{"compound": "CaAl2Se4", "space_group": "I422", "system": "(100) facet, 7.4 Å thick", "method": "HISS", "remark": "doubtful: it includes the strain energy of another functional's geometry", "surface energy γ [J/m2]": 0.14}
{"compound": "Sc4ZrZn", "space_group": "P4/mmm", "system": "(110) facet, 9.1 Å thick", "method": "PET-MAD-S 1.6 (machine-learned potential)", "surface energy γ [J/m2]": 1.28}
{"compound": "BaMgAg2In", "space_group": "I-4m2", "system": "(100) facet, 9.0 Å thick", "method": "PBEsol", "surface energy γ [J/m2]": 0.74}
{"compound": "CaMgZn2Al", "space_group": "I-4m2", "system": "(100) facet, 6.3 Å thick", "method": "SevenNet-l3i5 (machine-learned potential)", "surface energy γ [J/m2]": 0.70}
{"compound": "Sb2Se3", "space_group": "P21/m", "system": "(010) facet, 8.0 Å thick", "method": "PET-OMat-S (machine-learned potential)", "surface energy γ [J/m2]": 0.16}
{"compound": "CaGeSeO6", "space_group": "P312", "system": "(11-20) facet, 4.9 Å thick", "method": "PBEsol", "surface energy γ [J/m2]": 0.83}
{"compound": "Ru2GeSi", "space_group": "Fm-3m", "system": "(110) facet, 8.4 Å thick", "method": "TM", "remark": "doubtful: it includes the strain energy of another functional's geometry", "surface energy γ [J/m2]": 1.93}
{"compound": "ZrTiCu", "space_group": "P4/nmm", "system": "(100) facet, 4.6 Å thick", "method": "PBEsol", "surface energy γ [J/m2]": 2.15}